Calculated properties

PBE gives TiTa4SiC4 (P63mc) a magnetic moment per atom of 0.00 μ_B/atom.
r2SCAN+U predicts that Ti2OF5 (Imm2) has a magnetic moment per atom of 0.12 μ_B/atom.
r2SCAN+rVV10 gives Cs4TlBr5 (C2/m) a magnetic moment per atom of 0.00 μ_B/atom.
PBE predicts that FeF2 (Pbcn) has a magnetic moment per atom of 0.00 μ_B/atom. As measured, FeF2 (amorphous) has a saturation moment per atom of 1.3 μB (film, approximate; saturated at high field, below 21 K, magnetization).
PBE gives RuScB4 (Cmmm) a magnetic moment per atom of 0.00 μ_B/atom.
r2SCAN predicts that Al8Re4Sc (I4/mmm) has a magnetic moment per atom of 0.00 μ_B/atom.
r2SCAN predicts that NbSmBa2O6 (Fm-3m) (remark: 4f moments left out) has a magnetic moment per atom of 0.00 μ_B/atom.
r2SCAN+U predicts that SnCrSbO6 (P4_2nm) has a magnetic moment per atom of 0.00 μ_B/atom.